Formula & Symmetry & System & Theory & Work function [eV] \\
\hline
beta-thorium disilicide & - & (10-10) surface & DFT (PBE) & 4.35 \\
TbAlCH & R-3m & (0001) surface & r2SCAN meta-GGA & 3.23 \\
BaPdH2 & P4/mmm & (110) surface & r2SCAN meta-GGA & 3.02 \\
Ag1 As1 Ca1 & P4/nmm & (001) surface & r2SCAN meta-GGA & 2.22 \\